First-principles data

LiCrS2 [R3m, rhombohedral]; r²SCAN+rVV10; formation energy -1.25 eV/atom
BiCuO2 [P21/m, monoclinic]; GGA-PBE; mass density 7.41 g/cm^3; energy above the convex hull of competing phases 14 meV atom⁻¹; atomization energy per atom 3.96 eV/atom